{"formula": "Ge₈Se₃Te₅", "sg": "Cm", "xc": "r²SCAN", "ΔHf [eV/atom]": -0.1}
{"formula": "hexagonal Ni₂Si", "case": "external pressure of 10 GPa", "xc": "r²SCAN", "density of states within about 0.2 eV of the Fermi energy [states/eV per atom]": 0.528}